[PBEsol] BaSr5Mg2Ag4 (space group I4/mmm): isotropic aggregate VP = 3.074 km/s, shear sound speed (polycrystalline) = 1.658 km/s, Debye temperature from elastic constants = 175.2 K
[SevenNet-l3i5 (machine-learned potential)] MgZrCu₄ (space group F-43m): isotropic aggregate VP = 5.109 km/s, shear sound speed (polycrystalline) = 2.549 km/s, Debye temperature from elastic constants = 347.1 K